We ran r2SCAN+rVV10 on a Cl atom (bonded to Si of the surface; one of 2 alike) of reacted AlCl3 (split into AlCl (on N) and 2 × Cl (on Si)) on bare β-Si3N4(10-10) (coverage 0.76 per nm²) (remark: other products may be lower) and found that its r(Cl_ads–Si_surf) is 2.03 Å and its vertical position with respect to the top non-H surface atom prior to adsorption is 2.5 Å.